Computed values

HSE06 predicts that Cs2ScInI6 (space group Fm-3m) has a calculated smallest direct gap of 2.878 eV.